First-principles data

Compound & Symmetry & Case & Theory & Nearest-neighbour distance d_NN of Cd (neighbour: O), charge 0 [Å] & off-center distance of the Cd dopant, charge state 0 [Å] \\
\hline
HfO2 & P42/nmc & Cd on Hf's site & r²SCAN & 2.22 & 0.13 \\